formula & space group & system & method & remark & isotropic component of the ¹⁷⁷Hf hyperfine tensor [MHz] & ¹⁷⁷Hf anisotropic hyperfine parameter b (A∥ = a + 2b) [MHz] \\
\hline
monoclinic HfO2 & P21/c & Ru on Hf's site, charge 0, spin 1, about C1 symmetry, nucleus: Hf with 7 O at 2.04 to 2.22 Å, 3.16 Å from the atom with the most spin & PBEsol on HSE06 geometries & hardly checked against measurements for such a metal; the isotropic part lacks core polarization & 10.5 & 0.62 \\